With DFT (PBEsol), we obtain for tetragonal Ag3AuNi2 in P4/mmm a formation energy of 0.18 eV per atom.

With hybrid DFT (HSE06), we obtain for CuGa3As2Te2 in P-4m2 a computed band gap of 0.84 eV.

Calculations on Pd3WS3Se2 in Cm with DFT (r2SCAN) yield a lowest optical phonon at the zone centre (negative if imaginary) of 47.08 cm⁻¹.

With MACE-MPA-0 (machine-learned potential), we obtain for cubic La3OY in Pm-3m a shear modulus (Hill average) of 31.25 GPa, a Young's modulus (Hill average) of 78.67 GPa, an elastic constant C11 of 80.79 GPa, an elastic constant C12 of 41.03 GPa, an elastic constant C44 of 42.33 GPa and a highest zone-centre vibration of the computed cell of 262.7 cm⁻¹.